Simulation summary

AgAu3Sc4O8 (space group P2/m); DFT-r2SCAN; donor level depth EC − ED (hydrogenic model) 76.0 meV; donor Bohr radius 6.9 Å; static permittivity εs in the screened Coulomb potential of a point charge 13.2
GaCdCuS3 (space group I-42d); DFT-r2SCAN; donor level depth EC − ED (hydrogenic model) 22.6 meV; donor Bohr radius 32.0 Å; static permittivity εs in the screened Coulomb potential of a point charge 9.9
MgCa3Te4 (space group R-3m); r2SCAN+rVV10; donor level depth EC − ED (hydrogenic model) 42.5 meV; donor Bohr radius 12.6 Å; static permittivity εs in the screened Coulomb potential of a point charge 13.2
Zn2Hg2Se3S (space group Pc); r2SCAN+rVV10; donor level depth EC − ED (hydrogenic model) 4.9 meV; donor Bohr radius 104.0 Å; static permittivity εs in the screened Coulomb potential of a point charge 14.1
lithium selenoindate (space group Fd-3m); DFT-r2SCAN; donor level depth EC − ED (hydrogenic model) 9.1 meV; donor Bohr radius 27.5 Å; static permittivity εs in the screened Coulomb potential of a point charge 28.3
AgCs2I3 (space group Pnma); r2SCAN+rVV10; donor level depth EC − ED (hydrogenic model) 215.31 meV; donor Bohr radius 6.7 Å; static permittivity εs in the screened Coulomb potential of a point charge 5.4
Ga3Sc2Dy3O12 (space group P1); DFT-r2SCAN; donor level depth EC − ED (hydrogenic model) 27.05 meV; donor Bohr radius 11.7 Å; static permittivity εs in the screened Coulomb potential of a point charge 22.3
InAcLi2Se4 (space group Ama2); DFT-r2SCAN; donor level depth EC − ED (hydrogenic model) 76.6 meV; donor Bohr radius 7.5 Å; static permittivity εs in the screened Coulomb potential of a point charge 13.2
Ga2TlN3 (space group Cmc2_1); DFT-r2SCAN; donor level depth EC − ED (hydrogenic model) 5.4 meV; donor Bohr radius 89.4 Å; static permittivity εs in the screened Coulomb potential of a point charge 14.9
InZnAsTe (space group Pmn2_1); r2SCAN+rVV10; donor level depth EC − ED (hydrogenic model) 6.0 meV; donor Bohr radius 98.1 Å; static permittivity εs in the screened Coulomb potential of a point charge 12.2
zinc-blende CdS (space group F-43m); DFT-r2SCAN; donor level depth EC − ED (hydrogenic model) 27.8 meV; donor Bohr radius 28.4 Å; static permittivity εs in the screened Coulomb potential of a point charge 9.1
tritin tetraoxide (space group P4_2/mbc); DFT-r2SCAN; donor level depth EC − ED (hydrogenic model) 33.1 meV; donor Bohr radius 16.8 Å; static permittivity εs in the screened Coulomb potential of a point charge 12.9
magnesium thioaluminate (space group P4_122); r2SCAN+rVV10; donor level depth EC − ED (hydrogenic model) 70.6 meV; donor Bohr radius 9.9 Å; static permittivity εs in the screened Coulomb potential of a point charge 10.3
gallium monoarsenide; DFT-r2SCAN; donor level depth EC − ED (hydrogenic model) 3.9 meV; donor Bohr radius 136.0 Å; static permittivity εs in the screened Coulomb potential of a point charge 13.6
Mg3YCa3LiSeS7 (space group R3m); DFT-r2SCAN; donor level depth EC − ED (hydrogenic model) 41.5 meV; donor Bohr radius 11.8 Å
InZnGeN3 (space group P2_1); DFT-r2SCAN; donor level depth EC − ED (hydrogenic model) 15.7 meV; donor Bohr radius 40.4 Å; static permittivity εs in the screened Coulomb potential of a point charge 11.3